Computed values

SCAN run on triclinic SrBi2HfSO5 in P1 (remark: doubtful: it includes the strain energy of another functional's geometry) finished: enthalpy of mixing ΔH_mix from the R3 end members SrBi2HfO6 and SrBi2HfS6 = -13.94 meV atom⁻¹